First-principles data

Q: What does LDA give for Cd6Se5Te in No. 8 (-1.6% biaxial strain in the (100) plane)?
A: The energy relative to the unstrained cell is 3.533 meV/atom and the mean in-plane stress, positive in tension is -1.153 GPa.

Task: estimate the MACE-MPA-0 (machine-learned potential) result for MgPb2Se2Te in No. 44.
Answer: formation energy -0.7 eV per atom

Q: What does GFN1-xTB (tight binding) give for B2NP in No. 187 (at 2 GPa) (remark: doubtful: it relaxed to a cell whose proportions differ from the given one's by over 8%)?
A: The volume is 12 Å³ per atom.

Task: estimate the HSE06@PBE result for a sheet of GaTe (-1.2% biaxial strain in its plane).
Answer: calculated smallest direct gap 2.878 eV